Sr3CaMn3TiO12 (Pma2) by r2SCAN+U → electron band mass 0.45 m_0
platinum selenide PtSe₂ (No. 61) by DFT-HSE06 → calculated minimum direct band gap 1.89 eV, calculated band gap with SOC 1.51 eV, calculated lowest direct energy gap with spin–orbit effects 1.85 eV; vs observed: PtSe2 (1T, P-3m1): band gap 0.62 eV (film, bilayer, scanning tunneling spectroscopy)
copper indium titanium selenide CuInTiSe₃ (No. 11) by DFT-r2SCAN → single-crystal elastic constant C46 3.5 GPa
palladium selenide Pd₃Se₄ (No. 166) by r2SCAN+rVV10 → E_form -0.29 eV atom⁻¹
cesium neptunium selenide Cs₂NpSe₃ (No. 12) by r2SCAN+rVV10 → average partial charge on cesium by Bader partitioning 0.77 e, average partial charge on neptunium by Bader partitioning 1.93 e, average partial charge on selenium by Bader partitioning -1.16 e
scandium tin bismuth telluride Sc₄SnBiTe₂ (No. 10) by r2SCAN+rVV10 → V_zz(Sn) -0.54 ×10²¹ V/m², Sn-site field-gradient asymmetry parameter 0.47, V_zz(Bi) 0.94 ×10²¹ V/m², Bi-site field-gradient asymmetry parameter 0.74, Bi quadrupolar coupling constant C_Q (absolute value) 9.57 MHz, highest Bi NQR frequency 1.52 MHz
YVB4 (Pbam) by DFT-r2SCAN → mean atoms-in-molecules (AIM) basin volume for Y 12.6 Å3, mean atoms-in-molecules (AIM) basin volume for V 9.2 Å3, mean atoms-in-molecules (AIM) basin volume for B 9.6 Å3
Na3Hg2 (P42/mnm) by DFT-r2SCAN → density of states at the Fermi level with spin-orbit coupling 0.44 per eV per atom
intermetallic TaFe₄Al (No. 216) by DFT-r2SCAN → volume per atom 12.9 Å³ per atom
barium strontium calcium sulfide Ba₂SrCaS₄ (No. 10) by r2SCAN+rVV10 → shear modulus 31.1 GPa, E-modulus 77.8 GPa, Poisson ratio 0.25, crystallographic density D_x 3.84 g/cm³, inverse volume compressibility 51.5 GPa, universal anisotropy 0.68
intermetallic Mg₅Pd₂AuIn₂ (No. 127) by DFT-r2SCAN → nearest-neighbour bond length d(Mg–Pd) 2.62 Å, nearest-neighbour bond length d(Mg–Au) 2.78 Å, nearest-neighbour bond length d(Pd–In) 2.90 Å
Li₃AsO₄ (No. 31) by DFT-r2SCAN → pressure derivative of the band gap 51.4 meV/GPa, calculated hydrostatic deformation potential of the gap (dE_g/dlnV) -3.66 eV, calculated dE_g^dir/d ln V -3.91 eV, inverse volume compressibility 71.2 GPa
intermetallic MgCuAl₃ (No. 62) by DFT-r2SCAN → imaginary dielectric function ε_2 (interband only) at 3 eV 15, imaginary dielectric function ε_2 (interband only) at 5 eV 3.3
beta-Cr₂P₂O₇ by DFT-HSE06 → calculated minimum direct band gap 4.24 eV
SrAu3Si2 (C2/m) by DFT-r2SCAN → average partial charge on strontium by Bader partitioning 1.43 e, average partial charge on gold by Bader partitioning -0.77 e, average partial charge on silicon by Bader partitioning 0.44 e
La3Ni8Al (R3m) by DFT-r2SCAN → 3p-projected electron count per Al site in the occupied bands 2.1, occupied Al 3p band centre relative to E_F -3.41 eV